Calculations on an O vacancy with added 2 H near the interface of Al2O3 on GaN(0001) (1.1 Å into the amorphous Al2O3 from interface 1, the Ga face, (0001), of GaN against Al2O3) with HSE (remark: one site in one model; the passivant doesn't stay bonded at the defect; this method missed its lab check) yield an isotropic Ga-69 hyperfine coupling of the atom with the most spin (charge state +3) of 1742.5 MHz. Calculations on a near-interface O vacancy in a-SiO2/β-Ga2O3(-201) (0.4 Å from interface 2 in a-SiO2, coordinated by 2 Ga and 1 Si) with HSE (remark: one site in one model; this method missed its lab check) yield an isotropic Ga-69 hyperfine coupling of the atom with the most spin (charge state +1) of 4927.6 MHz. Calculations on V_N + O near the Al2O3/Al0.25Ga0.75N(0001) interface (d = 1.5 Å into Al0.25Ga0.75N, interface 1: Ga-polar Al0.25Ga0.75N(0001)/Al2O3) with HSE (remark: one site in one model; this method missed its lab check) yield an isotropic Ga-69 hyperfine coupling of the atom with the most spin (charge state 0) of 2155.7 MHz. Calculations on an As vacancy near the HfO2/Ga-terminated GaAs(001) interface (d = 4.7 Å from interface 1 on the GaAs side, upper GaAs (001) face with cation termination contacting HfO2, 4×Ga coordination) with HSE (remark: one site in one model; this method missed its lab check) yield an isotropic Ga-69 hyperfine coupling of the atom with the most spin (charge state 0) of 1878.7 MHz. Calculations on an N vacancy with added H near the interface of Al2SiO5 on GaN(0001) (1.5 Å into the GaN from interface 1, the Ga face, (0001), of GaN against Al2SiO5) with HSE (remark: one site in one model; the passivant doesn't stay bonded at the defect; this method missed its lab check) yield an isotropic Ga-69 hyperfine coupling of the atom with the most spin (charge state +1) of 2495.6 MHz. Calculations on an N vacancy near the interface of a SiO2 layer on the polar faces of Al0.25Ga0.75N (3.9 Å into the Al0.25Ga0.75N from interface 1, the metal face, (0001), of Al0.25Ga0.75N against SiO2, at a site bonded to 2 Al + 2 Ga) with HSE (remark: one site in one model; this method missed its lab check) yield an isotropic Ga-69 hyperfine coupling of the atom with the most spin (charge state 0) of 1545.6 MHz. With HSE, we obtain for an As vacancy near the interface of Al2O3 on cation-terminated In0.5Ga0.5As(001) (7.9 Å into the In0.5Ga0.5As from interface 1, the upper cation-terminated (001) face of In0.5Ga0.5As against Al2O3, at a site bonded to 2 Ga + 2 In) (remark: one site in one model; this method missed its lab check) an isotropic Ga-69 hyperfine coupling of the atom with the most spin (charge state -2) of 956.8 MHz.